Simulation summary

| Formula | Space group | Theory | Computed bandgap energy [eV] |
|---|---|---|---|
| orthorhombic KAgZn2As2Se6 | I222 | HSE06 hybrid DFT | 2.00 |
| orthorhombic CdAs | Pbca | HSE06 hybrid DFT | 0.65 |